## orthorhombic ordered Sr0.5Ca0.5IrFeGe2 in C222
r2SCAN+rVV10 results
heat of formation: -0.47 eV/atom

## monoclinic ScYRb2Se4 in P2/m, -1.2% uniaxial strain along [001]
AM05 results
strain energy: 0.821 meV per atom
stress along the uniaxial loading direction (positive for tension): -0.761 GPa